{"compound": "V4Pd4AgAu3", "space_group": "C2", "system": "+0.5% biaxial strain in the (001) plane", "method": "r²SCAN", "DOS within ~0.4 eV of EF [states/eV per atom]": 0.842, "degree of spin polarisation around EF [%]": 42.16, "largest atomic spin magnetic moment [Bohr magnetons]": 1.732}
{"compound": "CsTlTcFCl5", "space_group": "P42mc", "method": "DFT-LDA", "DOS within ~0.4 eV of EF [states/eV per atom]": 0.879}